monoclinic P21/c phase of HfO₂ with 1.56% of the O atoms removed for charge compensation and 6.25% of the cations replaced by Al, layer by layer, in adjacent cation planes normal to the b axis of the ferroelectric phase, relaxed lattice, Hf₃₀Al₂O₆₃ simulation cell
functional: r2SCAN+rVV10
remark: not checked against measurements
shortest edge of the pseudocubic cell: 5.084 Å
middle edge of the pseudocubic cell: 5.144 Å
longest edge of the pseudocubic cell: 5.283 Å

Hf₀.₅Zr₀.₅O₂ with the monoclinic P21/c structure, Sr acceptors on 3.12% of the cation sublattice, O-site vacancies (1.56%) providing charge compensation, epitaxial constraint: polar phase (111), biaxial strain +3%, orientation of lowest energy for this phase, 1 SQS, Zr₁₆Hf₁₅SrO₆₃
functional: DFT-LDA
remark: not checked against measurements
shortest edge of the pseudocubic cell: 4.941 Å
middle edge of the pseudocubic cell: 5.104 Å
longest edge of the pseudocubic cell: 5.310 Å

HfO₂:Ti (37.5 cat%) in the monoclinic P21/c phase, stress-free, Hf₂₀Ti₁₂O₆₄ SQS supercell, one configuration
functional: HSE06 hybrid DFT
remark: not checked against measurements
shortest edge of the pseudocubic cell: 5.018 Å
middle edge of the pseudocubic cell: 5.048 Å
longest edge of the pseudocubic cell: 5.254 Å

antipolar orthorhombic (Pbca) Hf₀.₅Zr₀.₅O₂ doped with 6.25 cat.% Si, epitaxial constraint: polar phase (001), biaxial strain -3%, orientation of lowest energy for this phase, 1 SQS, Hf₁₅Zr₁₅Si₂O₆₄
functional: DFT-LDA
remark: not checked against measurements
shortest edge of the pseudocubic cell: 4.830 Å
middle edge of the pseudocubic cell: 5.070 Å
longest edge of the pseudocubic cell: 5.185 Å

tetragonal (P42/nmc) ZrO2 with Ba on 3.12% of the cation sites and compensating vacancies on 1.56% of the O sites, clamped to the polar phase's (001) plane at +1% biaxial strain, in its own lowest orientation, one quasi-random Zr31BaO63 cell
functional: GGA-PBEsol
remark: not checked against measurements; the tetragonal cell is distorted, and is tetragonal only on average
shortest edge of the pseudocubic cell: 5.091 Å
middle edge of the pseudocubic cell: 5.103 Å
longest edge of the pseudocubic cell: 5.329 Å

Pca2₁ HfO₂ with 6.25% Si on the cation sites, epitaxial constraint: polar phase (111), biaxial strain -1%, orientation of lowest energy for this phase, 1 SQS, Hf₃₀Si₂O₆₄
functional: DFT-LDA
remark: not checked against measurements
shortest edge of the pseudocubic cell: 4.927 Å
middle edge of the pseudocubic cell: 4.959 Å
longest edge of the pseudocubic cell: 5.205 Å

tetragonal polymorph of HfO₂ (P42/nmc) with 6.25% of its cation sites taken by Y and 6.25% by Nb, epitaxial constraint: polar phase (001), biaxial strain -2%, orientation of lowest energy for this phase, 1 SQS, Hf₂₈Y₂Nb₂O₆₄
functional: DFT-LDA
remark: not checked against measurements; the tetragonal cell is distorted, and is tetragonal only on average
shortest edge of the pseudocubic cell: 4.889 Å
middle edge of the pseudocubic cell: 5.085 Å
longest edge of the pseudocubic cell: 5.178 Å

antipolar orthorhombic (Pbca) Hf0.5Zr0.5O2 with Sc on 6.25% of the cation sites and compensating vacancies on 1.56% of the O sites, clamped to the polar phase's (111) plane at -2% biaxial strain, in its own lowest orientation, one quasi-random Hf15Zr15Sc2O63 cell
functional: r2SCAN+rVV10
remark: not checked against measurements
shortest edge of the pseudocubic cell: 4.988 Å
middle edge of the pseudocubic cell: 5.039 Å
longest edge of the pseudocubic cell: 5.191 Å